Computed values

Crystal; Symmetry; Case; Theory; Result
C3Ge7Si6; No. 160; -; rSCAN; average DOS within approximately ±0.4 eV of the Fermi level 0.108 states/eV per atom
SbSe4Te; No. 15; -; optPBE-vdW; average DOS within approximately ±0.4 eV of the Fermi level 0.368 states/eV per atom
Ni5PdSe2Te6; No. 160; -; r2SCAN meta-GGA; average DOS within approximately ±0.4 eV of the Fermi level 0.585 states/eV per atom
Se6Te4Zr5; No. 164; -0.5% (0001) biaxial strain; rVV10; "average DOS within approximately ±0.4 eV of the Fermi level 0.297 states/eV per atom; E(ε) − E(0) 0.418 meV/atom; average of the two in-plane principal stresses (tension taken as positive) -0.526 GPa"